First-principles data

Formula	Space group	System	Method	Remark	Result
Co<sub>7</sub>Ni<sub>2</sub>(0001) surface	P-31m, #162	12.0 Å film	r²SCAN	-	surface energy γ 2.39 J/m²
AgHgF<sub>6</sub>	P-1, #2	neutral missing F atom (site 2 of 3), 32-atom cell	HSE06	doubtful: the average over energy may be far from the value at the Fermi level itself, and can even change the other way	average DOS within approximately ±0.4 eV of the Fermi level 0.134 states/eV per atom
fluorite-type CoSi<sub>2</sub>	Fm-3m, #225	-	PBEsol+DMFT	-	largest screened d-shell local moment in the paramagnetic phase 0.060 μB; maximum equal-time d-shell moment 1.274 μB
Mg<sub>2</sub>TaPt<sub>3</sub>	P4/mmm, #123	Cd at the Mg position, 1 in 8	r²SCAN+SOC	-	substitution energy 0.91 eV
Sc<sub>2</sub>Mn<sub>2</sub>CSi<sub>2</sub>	I4/mmm, #139	Nb at the Sc position, 1 in 10	r²SCAN	-	near-E<sub>F</sub> spin polarization 2.53 %
Zr<sub>2</sub>Pt<sub>2</sub>GaSb(110) surface	I-42d, #122	6.6 Å film	PBEsol	-	work function φ 4.06 eV
Hf<sub>2</sub>Pt<sub>2</sub>S<sub>3</sub>Se<sub>5</sub>	-	neutral S on the Pt site in a sheet, 36-atom cell	HSE06	doubtful	ionization energy 6.10 eV
Hf6Fe2CoN6	Fmmm	-	PBEsol	-	enthalpy of formation -1.58 eV atom⁻¹
D022 TaAl<sub>3</sub>	-	-	HSEsol	-	average DOS within approximately ±0.4 eV of the Fermi level 0.124 states/eV per atom
ZnSiO<sub>3</sub> ilmenite	-	Ag at the Zn position, 1 in 8	mBEEF	-	theoretical widest band gap in the vicinity of the Fermi level 3.270 eV; theoretical E<sub>gap</sub> (HOMO-LUMO) 0.000 eV
Cr<sub>2</sub>GaC MAX phase	-	Y at the Cr position, 1 in 16	r²SCAN	doubtful	average DOS within approximately ±0.4 eV of the Fermi level 0.534 states/eV per atom; near-E<sub>F</sub> spin polarization 36.15 %; total spin magnetic moment of the cell 17.2 μB; largest local magnetic moment (spin contribution) 2.341 μB
MgZn<sub>3</sub>C<sub>4</sub>N<sub>8</sub>	R-3m, #166	-	HSE06	-	CBM effective mass 0.59 m_e
VNICl<sub>3</sub>	P-1, #2	2D sheet, 2 layers	r²SCAN+D3(BJ)	doubtful	reciprocal of the direction-averaged inverse hole effective mass 1.986 m_e
Y<sub>5</sub>SiSe<sub>4</sub>(100) surface	I4/m, #87	9.0 Å film	r²SCAN	-	average DOS within approximately ±0.2 eV of the Fermi level 0.431 states/eV per atom
La<sub>3</sub>IrAu	Cmcm, #63	neutral Ir on the La site (4-fold site), 30-atom cell	HSE06	-	average DOS within approximately ±0.4 eV of the Fermi level 0.660 states/eV per atom
TiTaB<sub>3</sub>	Cmcm, #63	-	MACE-MPA-0 (machine-learned potential)	-	Voigt–Reuss–Hill shear modulus 229.9 GPa; isotropic Young's modulus in the Voigt–Reuss–Hill (VRH) scheme 553.3 GPa; Poisson's ratio (Hill) 0.204; longitudinal sound velocity v<sub>l</sub> (polycrystalline) 8.315 km s⁻¹; polycrystalline transverse sound velocity 5.073 km s⁻¹; Debye temperature from elastic wave velocities 781.7 K